First-principles data

Q: What does PBEsol give for La2FeScO6 (P4/mmm) (on the lattice of La2FeAlO6)?
A: The net magnetic moment μ is 0.22 μ_B/atom.

Q: What does PBE give for FeLuC$_4$ (I4/mmm, tetragonal)?
A: The net magnetic moment μ is 0.00 μ_B/atom.

Task: estimate the PBE result for Mn$_2$Sr$_2$SiGe (Pmm2, orthorhombic).
Answer: net magnetic moment μ 1.23 μ_B/atom

Experimentally, BiFeO3 (perovskite) has a saturation moment per atom of 0.01 μB (in a saturating field, 5 K, weak ferromagnetism of canted antiferromagnet, epitaxial film, SQUID magnetometry).
Task: estimate the PBE+U result for rhombohedral BiFeO3 (R3c) (+3% biaxial strain in the (0001) plane, other dimensions held).
Answer: net magnetic moment μ 0.00 μ_B/atom

Task: estimate the PBE result for L12 Pt$_3$Ni (remark: not the ground state; doubtful).
Answer: net magnetic moment μ 0.34 μ_B/atom

Task: estimate the PBE+U result for MnSe$_2$O$_6$ (P2$_1$/c, monoclinic).
Answer: net magnetic moment μ 0.33 μ_B/atom

Task: estimate the PBEsol result for Sn$_2$Os$_2$Ho (I4/mmm, tetragonal).
Answer: net magnetic moment μ 0.72 μ_B/atom

Q: What does LDA give for KLiMn3O6 (C2) (remark: doubtful: the run may have ended in a false, metastable or unconverged electronic or spin state)?
A: The net magnetic moment μ is 0.45 μ_B/atom.

Q: What does PBE give for MnSbSe$_2$I (C2/m, monoclinic) (+3% biaxial strain parallel to (001))?
A: The net magnetic moment μ is 1.00 μ_B/atom.

Q: What does r2SCAN+rVV10 give for ε-V$_2$LiO$_5$?
A: The net magnetic moment μ is 0.12 μ_B/atom.

Q: What does r2SCAN give for CoPd3Ge2 (Amm2)?
A: The net magnetic moment μ is 0.35 μ_B/atom.

Q: What does r2SCAN give for Nb$_2$Zn$_2$Mn$_2$O$_9$ (P-3c1, trigonal)?
A: The net magnetic moment μ is 0.00 μ_B/atom.

Q: What does r2SCAN give for V$_2$MgCa$_2$O$_7$ (Cmc2$_1$, orthorhombic)?
A: The net magnetic moment μ is 0.00 μ_B/atom.

Task: estimate the r2SCAN result for SrMn2SbBi (P3m1).
Answer: net magnetic moment μ 0.00 μ_B/atom

Q: What does LDA give for NiFeP (P-62m, hexagonal)?
A: The net magnetic moment μ is 0.39 μ_B/atom.

Task: estimate the PBE result for SnCo$_4$P (P-6m2, hexagonal) (P = 4 GPa).
Answer: net magnetic moment μ 0.20 μ_B/atom